DFT results

| Compound | System | Method | Remark | Result |
|---|---|---|---|---|
| helium–zirconium neutral-atom pair in isolation | lowest-energy state found, with respect to the isolated atoms | scalar-relativistic CCSD(T) | not checked against measurements | E_int at R = 0.7 Å 75.44 eV; E_int at R = 0.8 Å 48.23 eV; E_int at R = 0.9 Å 31.71 eV; E_int at R = 1 Å 21.03 eV; E_int at R = 1.1 Å 13.90 eV; E_int at R = 1.2 Å 9.096 eV |
| 1,2,4-triazole adsorbed on amorphous Al2O3 with 7.2 OH per nm² | molecular adsorption, coverage 0.90 nm⁻² | r2SCAN+rVV10 | one small patch, and a learned potential made the glass; the surface is metastable, as it has a lower form | deformation energy of the surface 0.67 eV; E(adsorbate in adsorbed geometry) − E(relaxed free adsorbate) 0.08 eV; E_int between the deformed adsorbate and surface -2.30 eV; non-local van der Waals contribution to the adsorption energy -0.25 eV |